First-principles data

According to HSE06 ΔSCF on r²SCAN geometries, an In atom (with a share of the trapped electrons; neighbours O at 2.12, 2.21, 2.24 and 2.42 Å; nearest metal In at 2.77 Å; 4.03 Å from the defect) at interstitial H (charge -1; as a hydroxyl; nearest metals Zn at 2.4 Å, Zn at 2.4 Å, Ga at 2.5 Å, In at 2.9 Å and Ga at 2.9 Å) in a-InGaZnO$_{4}$ at a low density of 5.53 g/cm³ (remark: not checked against measurements; a learned potential made the glass; metals trap two of the electrons, and in HSE06 such forms are almost never as stable as charge +1; includes a lasting rearrangement of the glass; without the cell's charged background, about 0.2 eV higher per unit of positive charge) has an In 3d core-level binding energy shift relative to the In average in the defect-free film of -0.28 eV.